3R β-CuCNS, Br_S, 1/8 substitution by DFT-HSE06 => computed widest DOS gap near the Fermi level E_F 2.086 eV, computed highest occupied to lowest unoccupied eigenvalue gap 0.000 eV [experiment: CuCNS (β, R3m): optical gap 3.6 eV (p-type, absorption edge at 345 nm, diffuse reflectance)]
Pb4Sn3Se2Te5 (space group Cm), neutral Te vacancy (site 3 of 5), 42-atom cell by PBEsol0 (remark: doubtful) => computed widest DOS gap near the Fermi level E_F 0.618 eV
Ba3InSe4Br (space group Fmmm, #69), Sb_Se, 1/16 substitution by DFT-HSE06 => computed widest DOS gap near the Fermi level E_F 1.163 eV, computed highest occupied to lowest unoccupied eigenvalue gap 1.163 eV, total magnetization of the cell 1 μ_B, largest local spin magnetic moment μ_spin 0.293 μ_B
MgCd3Se2Te2 (space group Cmm2, #35) by DD-r2SCANH => computed widest DOS gap near the Fermi level E_F 2.144 eV, computed highest occupied to lowest unoccupied eigenvalue gap 2.144 eV
ScSb3S6 (space group P21/m, #11) by optB88-vdW => computed widest DOS gap near the Fermi level E_F 0.690 eV, computed highest occupied to lowest unoccupied eigenvalue gap 0.690 eV
LaCoN3 (space group C2/m, #12) by WC => computed widest DOS gap near the Fermi level E_F 0.398 eV, computed highest occupied to lowest unoccupied eigenvalue gap 0.398 eV
SrV3O7 (space group Pmmn, #59) by DSH (remark: doubtful) => computed widest DOS gap near the Fermi level E_F 5.997 eV
ZnIn6GeN8 (space group Pm, #6), Al_In (site 6 of 6), 1/12 substitution by GW (G0W0 from r2SCAN) => computed widest DOS gap near the Fermi level E_F 0.603 eV, computed highest occupied to lowest unoccupied eigenvalue gap 0.603 eV
HfNiGe (space group F-43m, #216) by DD-r2SCANH => computed widest DOS gap near the Fermi level E_F 0.869 eV, computed highest occupied to lowest unoccupied eigenvalue gap 0.869 eV
Ruddlesden-Popper Ba2ZrO4, In_Zr, 1/5 substitution by r2SCAN+D3(BJ) => computed widest DOS gap near the Fermi level E_F 3.951 eV, computed highest occupied to lowest unoccupied eigenvalue gap 0.000 eV
cubic perovskite strontium titanium trioxide, Rh_Sr, 1/8 substitution by r2SCAN+rVV10 (remark: doubtful: the cell's symmetry or starting geometry may have kept it from a lower structure) => computed widest DOS gap near the Fermi level E_F 1.009 eV, computed highest occupied to lowest unoccupied eigenvalue gap 0.949 eV [experiment: undoped SrTiO3 (perovskite, Pm-3m): band gap 3.1 eV (indirect)]
strontium dioxide (SrO2) (space group Cmcm, #63), K_Sr, 1/12 substitution by HISS => computed widest DOS gap near the Fermi level E_F 4.081 eV, computed highest occupied to lowest unoccupied eigenvalue gap 1.066 eV, total magnetization of the cell 1 μ_B, largest local spin magnetic moment μ_spin 0.362 μ_B